Simulation summary

When the (210) surface of PdGa2 in Fm-3m is calculated with DFT (r2SCAN) (remark: perhaps lowered by a distortion), the surface energy is 1.03 J/m².

We ran r2SCAN+rVV10 on the (101) surface of SrCaSn in Pnma and found that its surface energy is 0.79 J/m².

When ZnGeAsP (100) in I2_12_12_1, no. 24 is calculated with DFT (r2SCAN), the surface energy is 0.87 J/m².

We ran DFT (r2SCAN) on RaPd3P2 (100) in C2/m, no. 12 and found that its surface energy is 0.71 J/m².

When Mn5Ge (010) in Cmmm, no. 65 is calculated with DFT (r2SCAN), the surface energy is 1.58 J/m².

When a (211)-oriented surface of Ba2O(SO4) in I4/mcm, no. 140 is calculated with DFT (r2SCAN) (remark: perhaps lowered by a distortion), the surface energy is 0.26 J/m².

We ran r2SCAN+rVV10 on Cu2Ga2Te3Se (30-1) in C2, no. 5 and found that its surface energy is 0.55 J/m².

We ran DFT-PBEsol on CaAu2Cd5 (121) in Immm, no. 71 and found that its surface energy is 0.72 J/m².